Computed values

Experimentally, undoped Cu2CdSiS4 (orthorhombic, Pmn21) has a band gap of 2.45 eV. We ran hybrid DFT (HSE06) on a cobalt substitutional on silicon in Cu2CdSiS4 (space group Pmn21) (1 in 4) and found that its theoretical maximum gap around the Fermi energy is 1.841 eV, its theoretical gap between the highest occupied and lowest unoccupied levels is 0.000 eV, its total spin moment per cell is 1 Bohr magnetons and its largest local spin magnetic moment μ_spin is 2.221 Bohr magnetons.

We ran DFT (PBEsol) on K2VBr6 (space group Fm-3m) and found that its bulk modulus K is 16 GPa.

When Cs2PbF6 (space group P-3m1) is calculated with DFT (PBEsol), the volume per atom is 19.8 Å³/atom.

When La2NiAu2 (space group C2/m) is calculated with hybrid DFT (HSE06), the theoretical band gap E_g is 0.00 eV.